1. one adsorbed In atom on an Ru(10-10) substrate: transition-state theory on RPBE with PBEsol's prefactor (remark: the same calculation in r2SCAN+rVV10 missed its lab check on barriers; the slab's magnetism may be an artefact) rate per path of hopping in the easiest direction (25 °C) 8.6e+09 s⁻¹, rate per path of hopping in the easiest direction (100 °C) 2.7e+10 s⁻¹, rate per path of hopping in the easiest direction (250 °C) 9.7e+10 s⁻¹